1. amorphous Ga-Zn oxide (Ga:Zn = 1:5), Zn atom (bonded to 4 O; 2.48 Å from the defect) at interstitial H (charge +1; as a hydroxyl; nearest metals Zn at 2.4 Å, Zn at 2.4 Å, Zn at 2.5 Å, Zn at 2.5 Å and Zn at 2.7 Å): HSE06 on r²SCAN geometries (remark: such values missed their lab check; a learned potential made the glass) ⁶⁷Zn quadrupole coupling constant (C_Q) 20.0 MHz
2. gallium zinc oxide (amorphous, 1 Ga per 2 Zn), Zn atom (bonded to 4 O; 2.98 Å from the defect) at interstitial H (charge +1; as a hydroxyl; nearest metals Zn at 2.3 Å, Zn at 2.4 Å, Ga at 2.5 Å, Zn at 2.8 Å and Zn at 3.0 Å): LAK on r²SCAN geometries (remark: such values missed their lab check; a learned potential made the glass; the sign means little, as η is near 1) ⁶⁷Zn quadrupole coupling constant (C_Q) 26.5 MHz
3. amorphous phase of In-Ga-Zn-O with 2:1:3 cation stoichiometry, Zn atom (bonded to 4 O; 3.84 Å from the defect) at an O vacancy holding one H (charge -1; as H on metal; the missing O was bonded to 2 In and 2 Zn; nearest metals Zn at 1.7 Å, In at 1.8 Å, Zn at 2.0 Å, In at 2.4 Å and In at 3.5 Å): HSE06 on r²SCAN geometries (remark: such values missed their lab check; a learned potential made the glass; it may ionize in a larger cell; metals trap two of the electrons, and in HSE06 such forms are almost never as stable as charge +1) ⁶⁷Zn quadrupole coupling constant (C_Q) 16.2 MHz
4. amorphous In-Ga-Zn oxide (In:Ga:Zn = 1:3:6), Zn atom (bonded to 4 O; 2.95 Å from the defect) at an O vacancy holding two H (charge 0; as two H on metals; the missing O was bonded to 3 In and 1 Zn; nearest metals Zn at 2.3 Å, In at 2.3 Å, In at 2.4 Å, In at 2.5 Å and In at 3.0 Å): r²SCAN (remark: such values missed their lab check; a learned potential made the glass) ⁶⁷Zn quadrupole coupling constant (C_Q) 23.2 MHz, η<sub>Q</sub> 0.10